{"compound": "AlAu₂", "space_group": "Pnma", "method": "r2SCAN meta-GGA", "mean interband ε″ (800–2500 nm)": 35}
{"compound": "RbCdBrCl2", "space_group": "P4/mmm", "method": "r²SCAN+rVV10", "energy offset between the first and second valence bands [eV]": 0.11}